Computed values

At the DFT-HSE06 level, the (101) surface of Ti5InBi2 in I4/mcm (12.0 Å film) shows an electronic density of states near the Fermi level (within about 0.2 eV) of 0.643 states/eV per atom.
At the r²SCAN+rVV10 level, the Ga_{Ti} defect in pyrochlore Lu2O7Ti2 in Fd-3m (1 of 8 replaced) shows a net spin magnetization integrated over the cell of 0.981 μ_B and a maximum site-projected spin moment of 0.075 μ_B.